{"compound": "orthorhombic ordered W0.5Mo0.5(010) slab", "space_group": "Cmmm, No. 65", "system": "film 9.0 angstroms in thickness", "method": "PBE", "mean nearest-neighbor separation [Å]": 2.684, "slab thickness between the outermost nuclei [Å]": 6.593, "minimum interatomic distance [Å]": 2.679}
{"compound": "rhombohedral PbSnSe3", "space_group": "R3m, No. 160", "system": "ultrathin sheet, layer count 3", "method": "rev-vdW-DF2", "mean nearest-neighbor separation [Å]": 2.805, "thickness d from the bottommost to the topmost atom [Å]": 26.68, "average layer spacing d_avg [Å]": 9.743}
{"compound": "Mo4TeSeS6", "system": "ultrathin sheet", "method": "PBE", "mean nearest-neighbor separation [Å]": 2.448, "thickness d from the bottommost to the topmost atom [Å]": 3.678, "unit-cell parameter a [Å]": 6.467, "b [Å]": 11.21, "average distance from Se to its 3 nearest neighbors [Å]": 2.546, "average distance from Te to its 3 nearest neighbors [Å]": 2.718}
{"compound": "monoclinic ordered RuGe0.5Si0.5(100) slab", "space_group": "P21, No. 4", "system": "film 9.5 angstroms in thickness", "method": "PBEsol", "mean nearest-neighbor separation [Å]": 2.435, "slab thickness between the outermost nuclei [Å]": 8.046, "minimum interatomic distance [Å]": 2.382}
{"compound": "orthorhombic Ti2Pd3(001) slab", "space_group": "Cmcm, No. 63", "system": "film 4.6 angstroms in thickness", "method": "PBEsol", "mean nearest-neighbor separation [Å]": 2.507, "slab thickness between the outermost nuclei [Å]": 2.232, "minimum interatomic distance [Å]": 2.494}
{"compound": "CoNiAl2", "space_group": "P4/mmm", "system": "(110) surface, 8.0 Å film", "method": "PBEsol", "mean nearest-neighbor separation [Å]": 2.416, "slab thickness between the outermost nuclei [Å]": 6.204, "minimum interatomic distance [Å]": 2.373}
{"compound": "tetragonal Ti2NbN3(001) slab", "space_group": "I4/mmm, No. 139", "system": "film 6.5 angstroms in thickness", "method": "PBE", "mean nearest-neighbor separation [Å]": 2.093, "slab thickness between the outermost nuclei [Å]": 4.508, "minimum interatomic distance [Å]": 2.019}
{"compound": "rhombohedral MgPbSeTe(11-20) slab", "space_group": "R3m, No. 160", "system": "film 6.4 angstroms in thickness", "method": "r2SCAN", "mean nearest-neighbor separation [Å]": 2.733, "slab thickness between the outermost nuclei [Å]": 4.480, "minimum interatomic distance [Å]": 2.494}